Ti2FeIr2CuAl2 [P-4m2], neutral Fe-on-Al antisite (Fe_Al), 32-atom host supercell; DFT-r2SCAN; mean outward shift of the defect site's first shell of neighbours -0.014 Å; largest shift of a host atom 0.064 Å
Hg4SeTe3 [Pmn21], neutral Te vacancy (site 2 of 2), 32-atom cell; DFT-PBEsol; mean outward shift of the defect site's first shell of neighbours -0.197 Å; largest shift of a host atom 2.528 Å
yttrium scandium indium nitride (YScIn2N4) [I4/mmm], neutral Y vacancy (V_Y), 32-atom host supercell; DFT-r2SCAN; mean outward shift of the defect site's first shell of neighbours 0.095 Å; largest shift of a host atom 0.124 Å
intermetallic ZrCo5 [F-43m], neutral Zr vacancy (V_Zr), 24-atom host supercell; DFT-r2SCAN; mean outward shift of the defect site's first shell of neighbours -0.092 Å; largest shift of a host atom 0.226 Å
intermetallic Pt12Pd3Ga [P4/mmm], neutral Pd-on-Pt antisite (Pd_Pt) (site 4 of 5), 32-atom host supercell; DFT-r2SCAN; mean outward shift of the defect site's first shell of neighbours -0.001 Å; largest shift of a host atom 0.016 Å
intermetallic ScZnIn2 [Cmcm], neutral In vacancy (V_In), 32-atom host supercell; DFT-r2SCAN; mean outward shift of the defect site's first shell of neighbours -0.066 Å; largest shift of a host atom 0.181 Å
In7P2Sb5 [Cm], neutral P vacancy (V_P) (site 1 of 2), 42-atom host supercell; DFT-r2SCAN; mean outward shift of the defect site's first shell of neighbours -0.065 Å; largest shift of a host atom 0.766 Å
ScPoBr [Pmmn], neutral Po-on-Br antisite (Po_Br), 24-atom host supercell; r2SCAN+D3(BJ); mean outward shift of the defect site's first shell of neighbours -0.037 Å; largest shift of a host atom 0.051 Å
BaAu2GaSi [P4/nmm], neutral Si vacancy, 30-atom cell; DFT-r2SCAN; mean outward shift of the defect site's first shell of neighbours 0.395 Å; largest shift of a host atom 0.460 Å
CdZn3STe3 [Pm], neutral Zn vacancy (V_Zn) (site 3 of 3), 32-atom host supercell; DFT-r2SCAN; mean outward shift of the defect site's first shell of neighbours -0.125 Å; largest shift of a host atom 0.172 Å
intermetallic La14YAl [P4/mmm], neutral La vacancy (V_La) (site 2 of 5), 32-atom host supercell; DFT-r2SCAN; mean outward shift of the defect site's first shell of neighbours -0.035 Å; largest shift of a host atom 0.144 Å
Mo3SnS5Se3 [P3m1], neutral S vacancy (V_S) (site 4 of 5), 36-atom host supercell; r2SCAN+D3(BJ) (remark: doubtful: the cells may differ in a second way, such as a distortion that only some of them made, so their differences needn't come from the stated change); mean outward shift of the defect site's first shell of neighbours -0.053 Å; largest shift of a host atom 1.830 Å
intermetallic GdCu4In [F-43m], neutral Cu-on-In antisite (Cu_In), 24-atom host supercell; DFT-PBEsol; mean outward shift of the defect site's first shell of neighbours -0.040 Å; largest shift of a host atom 0.138 Å
intermetallic Ta5Mo [P4/mmm], neutral Ta vacancy (V_Ta) (site 1 of 3), 24-atom host supercell; DFT-r2SCAN; mean outward shift of the defect site's first shell of neighbours -0.072 Å; largest shift of a host atom 0.088 Å
Cu3NbS3Se [R3m], neutral S vacancy (V_S), 32-atom host supercell; DFT-r2SCAN; mean outward shift of the defect site's first shell of neighbours 0.012 Å; largest shift of a host atom 0.127 Å
Sc5Sb4Bi [Immm], neutral Sc vacancy (V_Sc) (site 2 of 3), 30-atom host supercell; DFT-r2SCAN; mean outward shift of the defect site's first shell of neighbours -0.009 Å; largest shift of a host atom 0.055 Å
InAl3P3Sb [R3m], neutral Al vacancy (V_Al) (next to 1 P and 3 Sb), 32-atom host supercell; DFT-r2SCAN; mean outward shift of the defect site's first shell of neighbours -0.177 Å; largest shift of a host atom 0.268 Å
TaPt9Cu2 [P4/mmm], neutral Pt vacancy (site 1 of 4), 24-atom cell; DFT-r2SCAN; mean outward shift of the defect site's first shell of neighbours -0.049 Å; largest shift of a host atom 0.075 Å
strontium calcium iridium silicide (SrCaIr2Si2) [P4mm], neutral Sr vacancy (V_Sr), 24-atom host supercell; DFT-r2SCAN; mean outward shift of the defect site's first shell of neighbours -0.009 Å; largest shift of a host atom 0.050 Å
hafnium zirconium carbide (HfZr4C4) [I4/m], neutral C vacancy (V_C), 36-atom host supercell; DFT-r2SCAN; mean outward shift of the defect site's first shell of neighbours 0.086 Å; largest shift of a host atom 0.094 Å
Ba2Ag4Sn3Bi [P-4m2], neutral Ba-on-Ag antisite (site 2 of 3), 30-atom cell; DFT-r2SCAN; mean outward shift of the defect site's first shell of neighbours 0.387 Å; largest shift of a host atom 0.394 Å
Pb5Sn3SSe7 [Pm], neutral Se-on-Pb antisite (site 2 of 5), 32-atom cell; DFT-r2SCAN; mean outward shift of the defect site's first shell of neighbours 0.030 Å; largest shift of a host atom 0.574 Å
scandium indium nitride (ScIn5N6) [P3m1], neutral In vacancy (V_In) (site 4 of 5), 36-atom host supercell; DFT-r2SCAN; mean outward shift of the defect site's first shell of neighbours 0.271 Å; largest shift of a host atom 0.277 Å
intermetallic SrCa3Ag4 [Pmm2], neutral Ag vacancy (V_Ag) (next to 2 Ag, 5 Ca and 2 Sr), 32-atom host supercell; DFT-r2SCAN; mean outward shift of the defect site's first shell of neighbours 0.020 Å; largest shift of a host atom 0.067 Å
low cordierite Mg2Al4Si5O18, neutral Mg-on-Al antisite (Mg_Al) (site 1 of 2), 58-atom host supercell; DFT-r2SCAN; mean outward shift of the defect site's first shell of neighbours 0.171 Å; largest shift of a host atom 0.191 Å
titanium tantalum aluminum carbide (TiTa2AlC2) [P6_3/mmc], neutral C vacancy (V_C), 48-atom host supercell; DFT-r2SCAN; mean outward shift of the defect site's first shell of neighbours 0.054 Å; largest shift of a host atom 0.082 Å
titanium vanadium germanide (Ti2VGe6) [C222], neutral Ti vacancy (Vac_Ti), 36-atom host supercell; DFT-r2SCAN; mean outward shift of the defect site's first shell of neighbours -0.033 Å; largest shift of a host atom 0.113 Å
AlB2-type ScZn2, neutral Zn-on-Sc antisite (Zn_Sc), 36-atom host supercell; DFT-r2SCAN; mean outward shift of the defect site's first shell of neighbours -0.010 Å; largest shift of a host atom 0.040 Å
intermetallic RhPd3 [Pm-3m], neutral Rh-on-Pd antisite (Rh_Pd), 32-atom host supercell; DFT-r2SCAN; mean outward shift of the defect site's first shell of neighbours -0.019 Å; largest shift of a host atom 0.040 Å
intermetallic MgAg3Ga3 [R-3], neutral Ag-on-Mg antisite (Ag_Mg), 28-atom host supercell; DFT-PBEsol; mean outward shift of the defect site's first shell of neighbours -0.028 Å; largest shift of a host atom 0.183 Å
zirconium vanadium silicide (Zr2VSi2) [P4/mbm], neutral vanadium-on-Si antisite, 30-atom host supercell; DFT-r2SCAN; mean outward shift of the defect site's first shell of neighbours -0.004 Å; largest shift of a host atom 0.048 Å
mercury zinc selenide (Hg2Zn3Se5) [Cm], neutral Zn-on-Hg antisite (Zn_Hg), 30-atom host supercell; DFT-HSE06; mean outward shift of the defect site's first shell of neighbours -0.155 Å; largest shift of a host atom 0.171 Å